Computed values

Calculations on RbLiCrO4 (space group P31c) with DFT-r2SCAN yield an elastic stiffness constant C11 of 44.7 GPa, an elastic stiffness constant C12 of 24.7 GPa, an elastic stiffness constant C13 of 22.6 GPa, an elastic stiffness constant C33 of 68.1 GPa, an elastic stiffness constant C44 of 20.9 GPa and an elastic stiffness constant C15 of 3.6 GPa.